Simulation summary

Crystal & Space group & Case & Method & Remark & Result \\
\hline
RuMoN & I-4m2 & at 12 GPa & optB88-vdW & - & density of states within about 0.2 eV of the Fermi energy 0.817 states/eV per atom \\
NaSbBr4 & - & sheet, on the lattice of AgSbBr4 & AM05 & - & calculated lowest direct band-gap energy E_dir 2.247 eV \\
NbFeBa2O6 & P4/mmm & - & DFT-PBEsol & - & net magnetic moment μ 0.40 μB/atom \\
RhLaSi3 & I4mm & - & PET-MAD-S 1.6 (machine-learned potential) & without LO-TO splitting & top zone-centre optical mode 339 1/cm \\
AlHf6SiC4 & P-6m2 & - & DFT-PBEsol & - & ΔHf -0.91 eV per atom \\
GeSi3 & Pmn21 & -0.75% biaxial strain in the (001) plane & GFN1-xTB (tight binding) & - & volume 22.4 A^3/atom \\
GaTaCGe & P3m1 & - & r²SCAN+rVV10 & - & density of states within about 0.2 eV of the Fermi energy 0.348 states/eV per atom \\
Mn4CaO8 & R-3m & - & DFT-PBEsol & - & volume 11.6 A^3/atom \\
V3La2K2O10 & I4/mmm & - & DFT-r2SCAN & - & net magnetic moment μ 0.18 μB/atom \\
ordered AlAs0.25Sb0.75 & I-42m & - & SCAN & - & volume 27.6 A^3/atom \\
Na2AuP & Cmcm & +1% uniaxial strain along [001] & DFT-PBE & without LO-TO splitting & top zone-centre optical mode 331 1/cm \\
MgPbZr2O6 & Pmm2 & - & SevenNet-0 (machine-learned potential) & - & volume 14.9 A^3/atom \\